Simulation summary

Formula  Case  Theory  Shortest S-Ir distance [Å]  Shortest S-S distance [Å]  Bader charge of the S solute [e]  Expansion normal to the boundary, relative to the clean one [Å]
S at the Σ9 symmetric tilt GB in fcc Ir with boundary plane (221) and tilt axis [1-10]  substitutional solute on the Ir site, 4.51 atoms nm⁻²  r2SCAN  2.29  2.72  -0.21  0.02